Computed values

- alpha-quartz silicon(IV) oxide in #154, complex formed by interstitial potassium and a carbon substitutional on silicon, charge +1, C1 symmetry, local vibrational mode: the 2nd highest of 4, in a phonon gap: DFT-r2SCAN (remark: may depend on the cell's size and k-points) kinetic energy distribution (KED) fraction for the more weakly contributing of 2 O atoms located 1.36 Å from the defect C 0.02, angle of the mode eigenvector to the crystallographic c axis at the defect's carbon atom 89 degrees
- corundum-type gallium sesquioxide, carbon substitutional on gallium, 1×10²⁰ cm⁻³ defects in the +1 charge state, C displaced from the lattice site on relaxation, without phonon–carrier scattering: HSE06 (partly with r2SCAN force constants) + T-matrix and Boltzmann transport (remark: the same calculation in r2SCAN missed its lab check on dopants that give free carriers; the defect's scattering is probably a little low) in-plane (⊥ c) lattice thermal conductivity at room temperature 11.5 W/(m K), c-axis lattice thermal conductivity κ_L at room temperature 12.7 W/(m K)